DFT results

According to r²SCAN, the (110) surface of Sc4FeZn3 intermetallic (P4/mmm, tetragonal) (4.5 Å film) has a near-Fermi-level density of states (DOS, window half-width ≈ 0.2 eV) of 0.935 states/eV per atom.
At the MS0 level, a MnP-type PtGe(110) slab (9.4 Å film) shows a near-Fermi-level density of states (DOS, window half-width ≈ 0.2 eV) of 0.428 states/eV per atom.
At the PBEsol level, LaRhNiP2 (P4/nmm) shows a near-Fermi-level density of states (DOS, window half-width ≈ 0.2 eV) of 0.341 states/eV per atom, a Voigt–Reuss–Hill shear modulus of 89.72 GPa, a Young's modulus (Voigt–Reuss–Hill average) of 226.9 GPa, an elastic stiffness constant C11 of 253.5 GPa, an elastic stiffness constant C12 of 114.8 GPa and an elastic stiffness constant C13 of 112.5 GPa.
At the vdW-DF-cx level, the (100) surface of LaZn3Al intermetallic (I4mm, tetragonal) (4.3 Å film) shows a near-Fermi-level density of states (DOS, window half-width ≈ 0.2 eV) of 0.878 states/eV per atom.
According to WC, a slab cut parallel to the (100) plane of LaAu2ZnAl intermetallic (about 8 Å thick) has a near-Fermi-level density of states (DOS, window half-width ≈ 0.2 eV) of 0.662 states/eV per atom.
At the r²SCAN+SOC level, palladium selenide (Pd5Se) (C2/m, monoclinic) shows a near-Fermi-level density of states (DOS, window half-width ≈ 0.2 eV) of 0.736 states/eV per atom.
According to LDA, Mg2ScZn intermetallic (P4mm, tetragonal) has a near-Fermi-level density of states (DOS, window half-width ≈ 0.2 eV) of 0.832 states/eV per atom and a mean Fermi speed of 3.830 10⁵ m/s.
At the PBEsol+SOC level, Ta2MnFe intermetallic (P4/mmm, tetragonal) shows a near-Fermi-level density of states (DOS, window half-width ≈ 0.2 eV) of 0.679 states/eV per atom, a largest on-site spin moment of 1.027 μB and a magnitude of the largest atomic orbital magnetic moment of 0.042 μB.
At the MS-PBEl level, the (100) surface of hafnium iron phosphide (HfFeP) (Pnma, orthorhombic) (12.4 Å film) shows a near-Fermi-level density of states (DOS, window half-width ≈ 0.2 eV) of 0.680 states/eV per atom.
According to LDA, Zr2CS MAX phase (P63/mmc) has a near-Fermi-level density of states (DOS, window half-width ≈ 0.2 eV) of 0.221 states/eV per atom.
At the PBEsol level, the (100) surface of Fe4Pt2Pd2Ni intermetallic (C2/m, monoclinic) (21.5 Å film) shows a near-Fermi-level density of states (DOS, window half-width ≈ 0.2 eV) of 0.854 states/eV per atom, a degree of spin polarisation around E_F of -57.79 % and a largest on-site spin moment of 3.061 μB.
According to r²SCAN, YPdBC (P4/nmm) has a near-Fermi-level density of states (DOS, window half-width ≈ 0.2 eV) of 0.191 states/eV per atom.
At the PBEsol level, the (11-20) surface of cerium palladium antimonide (CePdSb) (P6_3/mmc, hexagonal) (9.1 Å film) shows a near-Fermi-level density of states (DOS, window half-width ≈ 0.2 eV) of 3.015 states/eV per atom, a degree of spin polarisation around E_F of 92.06 % and a largest on-site spin moment of 0.945 μB.
According to PBEsol, the (110) surface of Hf3RuZn2 (P4/mmm) (6.9 Å film) has a near-Fermi-level density of states (DOS, window half-width ≈ 0.2 eV) of 1.021 states/eV per atom.
According to r²SCAN+rVV10, the (001) surface of Ru5Ir6Co intermetallic (Immm, orthorhombic) (5.7 Å film) (remark: doubtful) has a near-Fermi-level density of states (DOS, window half-width ≈ 0.2 eV) of 1.262 states/eV per atom, a degree of spin polarisation around E_F of -14.47 % and a largest on-site spin moment of 2.060 μB.
According to TASK, a slab cut parallel to the (110) plane of YPd2Sn intermetallic (about 7 Å thick, with Rh for the outermost Pd) has a near-Fermi-level density of states (DOS, window half-width ≈ 0.2 eV) of 0.601 states/eV per atom.
At the HISS level, the (10-10) surface of Sc3RuAl3Sn2 intermetallic (P-62m, hexagonal) (18.0 Å film) shows a near-Fermi-level density of states (DOS, window half-width ≈ 0.2 eV) of 0.176 states/eV per atom.
According to HSE06, a (110) film of Zr3Se (about 8 Å thick) has a near-Fermi-level density of states (DOS, window half-width ≈ 0.2 eV) of 0.699 states/eV per atom.
According to r²SCAN, the (100) surface of strontium lead germanide (Sr2PbGe2) (Cmmm, orthorhombic) (4.0 Å film) (remark: doubtful) has a near-Fermi-level density of states (DOS, window half-width ≈ 0.2 eV) of 0.823 states/eV per atom.
At the HSEsol level, the (110) surface of FeIrCo4 intermetallic (Pmmm, orthorhombic) (4.1 Å film) (remark: not the ground state) shows a near-Fermi-level density of states (DOS, window half-width ≈ 0.2 eV) of 0.295 states/eV per atom, a degree of spin polarisation around E_F of -41.73 % and a largest on-site spin moment of 3.293 μB.
According to HSE06, the (11-20) surface of La2PtAl (R3m) (13.6 Å film) has a near-Fermi-level density of states (DOS, window half-width ≈ 0.2 eV) of 0.647 states/eV per atom.
At the PBEsol level, the (100) surface of Pt5Sn (C2/m) (16.7 Å film) shows a near-Fermi-level density of states (DOS, window half-width ≈ 0.2 eV) of 0.967 states/eV per atom.
At the r²SCAN level, Sc5AuAl4 (P4/mmm) (remark: doubtful) shows a near-Fermi-level density of states (DOS, window half-width ≈ 0.2 eV) of 0.597 states/eV per atom.
According to PBEsol, the (110) surface of ruthenium aluminum silicide (Ru2AlSi) (P4/mmm, tetragonal) (4.1 Å film) has a near-Fermi-level density of states (DOS, window half-width ≈ 0.2 eV) of 1.177 states/eV per atom.